KLi2As [Pmmn]; PBEsol+D3(BJ); calculated bandgap: 0.96 eV